crystal	space group	theory	result
LiTl(CN)<sub>4</sub>	P-43m, #215	G₀W₀@r2SCAN	electrons' onset of fast impact ionisation by G0W0 11.51 eV; theoretical band gap by G0W0, as the ionisation rates use it 9.98 eV; holes' onset of fast impact ionisation by G0W0 15.4 eV; lifetime of electrons 15 eV above the conduction bottom by G0W0 2.42 fs
CaGe4O9	P321	G₀W₀@r2SCAN	electrons' onset of fast impact ionisation by G0W0 12.81 eV; holes' onset of fast impact ionisation by G0W0 17.2 eV; lifetime of electrons 15 eV above the conduction bottom by G0W0 2.93 fs; theoretical band gap by G0W0, as the ionisation rates use it 6.09 eV
magnesium mercury cadmium telluride (MgHg<sub>2</sub>CdTe<sub>4</sub>)	I-42m, #121	G₀W₀@r2SCAN	electrons' onset of fast impact ionisation by G0W0 5.74 eV; theoretical band gap by G0W0, as the ionisation rates use it 1.21 eV; holes' onset of fast impact ionisation by G0W0 3.6 eV; lifetime of electrons 15 eV above the conduction bottom by G0W0 0.55 fs
orthorhombic perovskite calcium hafnium oxide	-	G₀W₀@r2SCAN	electrons' onset of fast impact ionisation by G0W0 10.05 eV; theoretical band gap by G0W0, as the ionisation rates use it 6.88 eV; holes' onset of fast impact ionisation by G0W0 16.1 eV; lifetime of electrons 15 eV above the conduction bottom by G0W0 1.05 fs